homogeneous gas-phase silylation step HfF4 + SiH4 → Hf(SiH3)F3 + HF; ωB97M-V//ωB97X-D3(BJ) (remark: not checked against measurements); reaction enthalpy at 298 K 222.0 kJ/mol; Gibbs energy of reaction at 100 °C and 1 bar 214.0 kJ/mol; Gibbs energy of reaction at 200 °C and 1 bar 212.1 kJ/mol; Gibbs energy of reaction at 300 °C and 1 bar 210.0 kJ/mol; Gibbs energy of reaction at 400 °C and 1 bar 207.9 kJ/mol
elementary step CH3C* + * → CH2C* + H* on Ir(211); rev-vdW-DF2; C-H distance in the transition state (breaking bond) 1.49 Å; magnitude of the transition state's imaginary frequency (rigid slab) 772 cm-1; net Bader charge on the adsorbate in the transition state -0.27 e; zero-point correction to the forward barrier -0.12 eV
gas-phase reaction Cu(iPrCp)2 → Cu(iPrCp) + iPrCp; a collision-limit estimate on r2SCAN-D4//PBE0-D3(BJ) (remark: not checked against measurements; the functionals disagree widely); log10 of an upper bound on the high-pressure rate constant in s⁻¹ (200 °C) -7.2; log10 of an upper bound on the high-pressure rate constant in s⁻¹ (300 °C) -2.3; log10 of an upper bound on the high-pressure rate constant in s⁻¹ (400 °C) 1.2
gas-phase reaction Rh(allyl)(cod) + NH3 → Rh(NH2)(cod) + propene, cod: 1,5-cyclooctadiene; ωB97M(2)//PBE0-D3(BJ) (remark: not checked against measurements); reaction enthalpy at 298 K 122.6 kJ/mol
Cu2O(100) with a bridging OH density of 5.6 nm⁻², as a model of the native oxide on Cu, H2 adsorbed on a full inhibitor layer of acetic acid (bound by AcOH + OH* → C2H3O2* + H2O; 5.6 per nm²), 1.43 nm² supercell, gas pressure 10 Pa; transition-state theory on optB88-vdW//r2SCAN+rVV10 (remark: r2SCAN+rVV10 missed its lab check on layers' densities and losses; the reference surface relaxed to a lower form); log10 of the equilibrium fractional coverage by the intact molecule, ignoring reactions (250 °C) -8.0
bare (0001) face of ruthenium, ethanol adsorbed, 1.01 nm² surface unit cell; transition-state theory on r2SCAN+rVV10; Arrhenius activation energy of molecular desorption (250 °C) 0.93 eV; log10 of the prefactor of molecular desorption in s⁻¹ (250 °C) 16.4; log10 of the rate constant of molecular desorption in s⁻¹ (150 °C) 5.4; log10 of the rate constant of molecular desorption in s⁻¹ (250 °C) 7.5; log10 of the rate constant of molecular desorption in s⁻¹ (350 °C) 8.9; log10 of the rate constant of molecular desorption in s⁻¹ (450 °C) 9.9
diamond cubic silicon, Sc in an interstitial position, charge +2, spin 1/2, about C3v symmetry, nucleus: Si with 4 Si at 2.36 Å, 4.53 Å from the atom with the most spin, mean of 3 alike; HSE (remark: the isotropic part lacks core polarization); isotropic ²⁹Si hyperfine coupling a -18.6 MHz; axial ²⁹Si hyperfine coupling b (A∥ = a + 2b) -0.47 MHz
reaction SiBr* + H* → HBr* + Si* on Si-terminated hexagonal MoSi2(10-11); rev-vdW-DF2 (remark: this method missed its lab check); activation barrier from the separately adsorbed reactants 1.77 eV